Computed values

At the r²SCAN level, W4IrPt3 (#42) (uniaxial strain ∥ [010]: -0.8%) shows a first-shell W bond distance (max.) of 2.852 Å and an average lateral strain of 0.200 %.